Simulation summary

At the r2SCAN+SOC level, a neutral S vacancy (site 1 of 3) in monoclinic BaMgSiS<sub>4</sub> (P2<sub>1</sub>/m) (28-atom cell) shows a calculated widest gap in the density of states around E<sub>F</sub> of 2.763 eV and a calculated energy separation between the highest filled and lowest empty states of 2.763 eV. According to r2SCAN+D4, In4Ga2P5As (Pm) has a calculated widest gap in the density of states around E<sub>F</sub> of 0.933 eV and a calculated energy separation between the highest filled and lowest empty states of 0.933 eV. At the HSE06 level, rhombohedral GeSi<sub>6</sub> (R-3m) shows a calculated widest gap in the density of states around E<sub>F</sub> of 1.088 eV and a calculated energy separation between the highest filled and lowest empty states of 1.088 eV. At the HSE06 level, substitutional Te on the Br site (6-fold site) in tetragonal RbLiBr<sub>2</sub> (P4/nmm) (1 in 16) (remark: doubtful: the cell's symmetry or starting geometry may have kept it from a lower structure) shows a calculated widest gap in the density of states around E<sub>F</sub> of 3.474 eV and a calculated energy separation between the highest filled and lowest empty states of 0.000 eV. According to HSE06, orthorhombic perovskite lanthanum yttrium oxide has a calculated widest gap in the density of states around E<sub>F</sub> of 6.343 eV and a calculated energy separation between the highest filled and lowest empty states of 6.343 eV. At the PBEsol level, substitutional Sn on the Pb site in hexagonal PbCdSe<sub>2</sub> (P6<sub>3</sub>mc) (1 in 8) shows a calculated widest gap in the density of states around E<sub>F</sub> of 0.865 eV and a calculated energy separation between the highest filled and lowest empty states of 0.865 eV. At the optB86b-vdW level, Rb substituting for Ba in BaLa2O4 (Fd-3m) (1 in 4) (remark: doubtful: the moment doesn't fit the electron count, so bands are partly filled on this k-mesh) shows a calculated widest gap in the density of states around E<sub>F</sub> of 3.561 eV and a calculated energy separation between the highest filled and lowest empty states of 0.000 eV. At the HSE06+D3(BJ) level, As substituting for S in AgBiSBr2 (Cmcm) (1 in 6) shows a calculated widest gap in the density of states around E<sub>F</sub> of 0.800 eV and a calculated energy separation between the highest filled and lowest empty states of 0.000 eV. According to HSE06, triclinic Mg<sub>5</sub>PbGe<sub>6</sub>O<sub>18</sub> (P1) (close pair) has a calculated widest gap in the density of states around E<sub>F</sub> of 3.511 eV and a calculated energy separation between the highest filled and lowest empty states of 3.511 eV. According to HSE06, rhombohedral Rb<sub>2</sub>K<sub>2</sub>HgP<sub>2</sub> (R-3m) has a calculated widest gap in the density of states around E<sub>F</sub> of 1.508 eV and a calculated energy separation between the highest filled and lowest empty states of 1.508 eV. At the DD-PBE0 level, rhombohedral BiAlO<sub>3</sub> (R3c) shows a calculated widest gap in the density of states around E<sub>F</sub> of 4.296 eV and a calculated energy separation between the highest filled and lowest empty states of 4.296 eV. At the r2SCAN+rVV10 level, tetragonal CsMg<sub>4</sub>Bi<sub>3</sub> (P4/mmm) shows a calculated widest gap in the density of states around E<sub>F</sub> of 0.937 eV and a calculated energy separation between the highest filled and lowest empty states of 0.937 eV. According to HSE06, Se substituting for O (site 2 of 3) in Sr2Hf3O8 (C2/m) (1 in 16) has a calculated widest gap in the density of states around E<sub>F</sub> of 4.774 eV and a calculated energy separation between the highest filled and lowest empty states of 4.774 eV. According to evGW@r2SCAN, orthorhombic K<sub>3</sub>Na<sub>2</sub>I<sub>5</sub> (Immm) has a calculated widest gap in the density of states around E<sub>F</sub> of 6.555 eV and a calculated energy separation between the highest filled and lowest empty states of 6.555 eV. At the DD-r2SCANH level, HfGe3Si2N8 (C2/m) shows a calculated widest gap in the density of states around E<sub>F</sub> of 2.596 eV and a calculated energy separation between the highest filled and lowest empty states of 2.596 eV. At the HSE06 level, substitutional Lu on the Sr site in rocksalt strontium oxide (Fm-3m) (1 in 16) shows a calculated widest gap in the density of states around E<sub>F</sub> of 4.590 eV and a calculated energy separation between the highest filled and lowest empty states of 0.000 eV. In experiments on undoped SrO (Fm-3m), the band gap is 5.8 eV.